DFT results

Within r2SCAN+rVV10, a suspended 8-cation-layer-thick TiO2 membrane cut parallel to the (100) plane of anatase (I41/amd) (2×1 cell, with 2 × (O replaced by 2 F) on each face per 72 Å² cell) (remark: not checked against measurements) is found to have a surface stress σ_s parallel to the 7.55 Å side of the cell (+ tensile, − compressive) of 1.81 N/m, a surface stress σ_s perpendicular to the 7.55 Å cell vector (negative if compressive) of 1.23 N/m and an absolute value of the shear surface stress τ_xy with x parallel to the 7.55 Å lattice vector of 0.00 N/m.